Formula & System & Method & Effective coordination number of In & Mean bond length of In [Å] & Effective coordination number of Zr & Mean bond length of Zr [Å] & Effective coordination number of O & Mean bond length of O [Å] \\
\hline
ZrO2:In (6.25 cat%) in the monoclinic P21/c phase with compensating V_O on 1.56% of sites & stress-free, Zr30In2O63 SQS supercell, one configuration & r²SCAN+rVV10 & 6.1 & 2.173 & 6.6 & 2.140 & 3.4 & 2.142 \\